Computed values

[PBEsol on HSE06 geometries] o-hafnium dioxide (space group No. 29), pair made of C at the O position and La at the Hf position, charge 0, spin 1/2, on the O site with 4 Hf at a mean 2.18 Å, about C1 symmetry, nucleus: Hf with 7 O at 1.99 to 2.61 Å and 1 C at 2.14 Å, 2.14 Å from the atom with the most spin (remark: the electron may be partly the host's own): spin-up minus spin-down electron count in the atom's Voronoi cell = 0.005 electrons
[HSE06] Si (silicon), pair made of Au on a lattice site and a Fe interstitial defect, charge -1, spin 2, about Cs symmetry, nucleus: Si with 4 Si at 2.33 to 2.43 Å and 1 Fe at 2.41 Å, 2.41 Å from the atom with the most spin, mean of 2 alike (remark: the ground state is unsure): spin-up minus spin-down electron count in the atom's Voronoi cell = 0.045 electrons, PAW-sphere s spin population of the atom = -0.002 electrons, p-orbital spin population in the atom's PAW sphere = 0.012 electrons, atomic d spin population ρ_d (PAW sphere) = 0.005 electrons
[DD-PBE0 on HSE06 geometries] 4H-silicon carbide, pair made of Mg at the Si position and Mg at the Si position, 4H polytype, charge -1, spin 3/2, on the hexagonal site of Si and the quasi-cubic site of Si, about C1 symmetry, nucleus: Mg with 4 C at 2.05 to 2.17 Å, part of the defect, 2.07 Å from the atom with the most spin: spin-up minus spin-down electron count in the atom's Voronoi cell = 0.089 electrons
[r²SCAN on HSE06 geometries] baddeleyite (zirconium oxide), pair made of C at the O position and Mg at the Zr position, charge 0, spin 1, on the O site with 3 Zr at a mean 2.09 Å, about C1 symmetry, nucleus: Zr with 6 O at 2.04 to 2.32 Å and 1 C at 2.52 Å, 2.52 Å from the atom with the most spin: spin-up minus spin-down electron count in the atom's Voronoi cell = 0.094 electrons
[r²SCAN on HSE06 geometries] zincblende Si₀.₅Ge₀.₅, vanadium interstitial defect, an ordered alloy, charge +1, spin 2, about Td symmetry, nucleus: Ge with 4 Si at 2.38 to 2.40 Å, 4.89 Å from the atom with the most spin, mean of 4 alike (remark: the ground state is unsure; a mean over unlike nuclei or directions): spin-up minus spin-down electron count in the atom's Voronoi cell = 0.012 electrons